Computed values

1. Mg6SbAs3 [Cm]: LDA calculated electronic band gap 0.6 eV